DFT results

crystal & space group & system & theory & result \\
\hline
Cr$_{5}$Fe$_{3}$ & #65 & - & GGA-PBEsol & cell parameter a 5.655 Å; cell length b 7.932 Å; cell length c 3.904 Å; theoretical density 8.108 g/cm^3; mean nearest-neighbour (NN) spacing 2.404 Å \\
Ge2MnTe4 & R-3m & - & r²SCAN+rVV10 & magnetic moment 0.50 Bohr magnetons per atom \\
Ti$_{3}$TaC$_{2}$N$_{2}$ & #166 & (10$\bar{1}$0) biaxial strain, ε = +0.75% & GGA-PBEsol & atomic volume 10.0 Å3/atom \\
C$_{2}$Br$_{3}$N & #14 & at 1.5 GPa & rVV10 & atomic volume 21.0 Å3/atom \\